Formula  Symmetry  Case  Theory  Remark  Result
Cr  Pm-3n  (001) surface, 12.9 Å film  vdW-DF3-opt2  -  density of states within about 0.2 eV of the Fermi level 1.087 states/eV per atom
D022 VAl3  I4/mmm  Ir substituting for V, 1 in 9  SOGGA11  -  density of states within about 0.4 eV of the Fermi level 0.366 states/eV per atom
Ta4N5  I4/m  point defect Se_N (5-fold site), 1/20 substitution  r²SCAN+SOC  -  density of states within about 0.4 eV of the Fermi level 0.190 states/eV per atom
MgAg2Cu  I4/mmm  (100) surface, 4.0 Å film  hybrid DFT (HSE06)  -  calculated band gap 0.0 eV
MgY2HfO6  R3  neutral point defect V_O (site 1 of 2), pure-element reservoirs, 40-atom supercell  hybrid DFT (HSE06)  doubtful: it includes the strain energy of another functional's geometry  formation energy 6.8 eV
RbNaS  P4/nmm  point defect Zn_Na, 1/8 substitution  WC  doubtful  net spin moment of the cell 0.077 μB; largest spin moment on one atom 0.009 μB
NiTeO4  P21/c  point defect S_O (next to 2 Ni and 1 Te), 1/24 substitution  r²SCAN+rVV10  -  net spin moment of the cell 0.000 μB; largest spin moment on one atom 1.681 μB
Tl2Cu2ZrS4  P-1  point defect Sb_S (3-fold site), 1/12 substitution  BEEF-vdW  doubtful: the moment doesn't fit the electron count, so bands are partly filled on this k-mesh  net spin moment of the cell 0.777 μB; largest spin moment on one atom 0.094 μB
Ag2AlTe3  Cc  Cl substituting for Te (site 3 of 3), 1 in 18  hybrid DFT (HSE06)  doubtful: it includes the strain energy of another functional's geometry  substitution energy -1.6 eV
CaYTeSe  R3m  -  hybrid DFT (HSE06)  -  density of states within about 0.4 eV of the Fermi level 0.339 states/eV per atom
Hf2PSe2  R-3m  sheet, 1 layer  r²SCAN+D3(BJ)  -  cleavage energy 0.4 J/m²
TiRhCoZn  F-43m  neutral point defect Rh_Co, pure-element reservoirs, 32-atom supercell  DFT (r2SCAN)  -  formation energy -1.2 eV
Pd8AgZn2  C2/m  -  DFT-PBEsol  -  volume 14 Å³ per atom
Ta2Ge  Pnma  point defect Si_Ge, 1/8 substitution  r²SCAN+SOC  doubtful: it includes the strain energy of another functional's geometry  substitution energy -0.6 eV
Ba3LaSr4Zn2  Amm2  -  vdW-DF-cx  doubtful: it includes the strain energy of another functional's geometry  formation energy 0.1 eV per atom
Ti2MnFe  P4/mmm  (110)-oriented surface, t_film = 6.2 Å  SevenNet-0 (machine-learned potential)  -  surface energy 2.2 J/m²
BaCu2P4  Fddd  (010)-oriented surface, t_film = 10.0 Å  HSE12s  doubtful: it includes the strain energy of another functional's geometry  surface energy 0.7 J/m²
Na3InCl6  R-3  point defect Se_Cl, 1/18 substitution  DD-r²SCANH  -  calculated gap between filled and empty levels 3.829 eV; net spin moment of the cell 1 μB; largest spin moment on one atom 0.555 μB
AgIn5Sb  I4mm  (100) surface, 4.9 Å film  hybrid DFT (HSE06)  doubtful: the cell's symmetry or starting geometry may have kept it from a lower structure  work function 4.0 eV
NaLuSe2  R-3m  -  PET-OMAD-S (machine-learned potential)  -  volume 24 Å³ per atom
ZrTi4  I4/m  (101)-oriented surface, t_film = 10.5 Å  DFT (r2SCAN)  -  mean distance to the nearest neighbour 2.760 Å; distance between the film's outermost nuclei 9.232 Å; shortest distance between two atoms 2.667 Å
germanium disulfide  P42/nmc  point defect C_S, 1/16 substitution  DFT (r2SCAN)  -  net spin moment of the cell 2 μB; largest spin moment on one atom 0.869 μB
MoCr8  I4/mmm  -  v2-sregTM  -  density of states within about 0.2 eV of the Fermi level 0.667 states/eV per atom
FeAlF6  R-3  neutral point defect Fe_Al, periodic cell with 32 atoms  vdW-DF-C09  -  calculated widest gap near the Fermi level 0.352 eV; calculated gap between filled and empty levels 0.352 eV
Ti3MoRh2  P-3m1  point defect Ag_Rh (next to 8 Ti), 1/12 substitution  DFT-PBEsol  -  substitution energy 2.3 eV
PdAg2  I4/mmm  -  DFT (r2SCAN)  -  volume 16 Å³ per atom
AcPtI  -  freestanding sheet  DFT (LDA)  -  ionization energy 5.0 eV
Mg7Zn2Al2  C2/m  (100)-oriented surface, t_film = 10.6 Å  DFT (r2SCAN)  -  surface energy 0.9 J/m²
VCoNi2Si5  Imm2  (010)-oriented surface, t_film = 7.6 Å  vdW-DF3-opt1  -  calculated band gap 0.0 eV
Cd2SnGeAs4  I-4  (100)-oriented surface, t_film = 15.1 Å  hybrid DFT (HSE06)  -  calculated band gap 1.1 eV
Hf2Cr3Al  R-3m  neutral point defect Al_Hf, periodic cell with 24 atoms  SCAN  -  density of states within about 0.4 eV of the Fermi level 0.981 states/eV per atom
Sc2ZrTiCo4  P4/mmm  -  DFT (r2SCAN)  doubtful  magnetic moment 0.3 μB per atom